Computed values

ZrTiSnS6 in R3, sheet, 2 layers by rVV10 (remark: doubtful: the cells may differ in a second way, such as a distortion that only some of them made, so their differences needn't come from the stated change) => electron affinity 6.1 eV
CaCs2Cl2I2 in No. 139, (100) surface, 10.8 Å film by DFT (r2SCAN) => electron affinity 1.1 eV
Sn2MgAs2, film with its surfaces parallel to the (11-20) planes, about 8 Å thick (on the ordered crystal's own axes), with Ge for the outermost Sn by BEEF-vdW => electron affinity 4.8 eV
RhClI2 in No. 12, 2D form, 2 layers by DFT (r2SCAN) => electron affinity 4.6 eV
AlMo2WN4 in No. 156, (11-20) surface, 5.9 Å film by DFT (r2SCAN) => electron affinity 3.7 eV
Sn2Ge3SeTe4 in R3m, (11-20) surface, 4.3 Å film by DFT (r2SCAN) => electron affinity 3.9 eV
CaHI (calcium hydride iodide), strontium atom occupying a calcium lattice site (Sr_Ca) in a sheet, 25% Sr by DFT-LDA => electron affinity 2.9 eV
ordered Sr0.8Ca0.2O in No. 87, (001) surface, 5.1 Å film by DFT (r2SCAN) => electron affinity 0.9 eV
SnZnPSb in No. 9, (010) surface, 12.7 Å film by HISS => electron affinity 4.3 eV
Al2In3As4Sb in No. 44, (100) surface, 8.5 Å film by DFT (r2SCAN) => electron affinity 3.9 eV
ScGeBiTe4 in R3m, sheet, 1 layer by DFT-LDA (remark: doubtful) => electron affinity 4.9 eV
La2CoMnO6 in R-3, (11-20) surface, 10.9 Å film by r2SCAN+rVV10 => electron affinity 4.4 eV
Ga3In2P4As in No. 8, (010) surface, 8.0 Å film by DFT (PBEsol) => electron affinity 4.1 eV
B2CS in No. 122, (110) surface, 5.8 Å film by DFT (PBEsol) => electron affinity 4.4 eV
ordered HfS1.4Se0.6, 2D form by hybrid DFT (HSE06) => electron affinity 4.8 eV
MnCs2Br6, film with its surfaces parallel to the (111) planes, about 12 Å thick (on the ordered crystal's own axes) by DFT (r2SCAN) => electron affinity 5.4 eV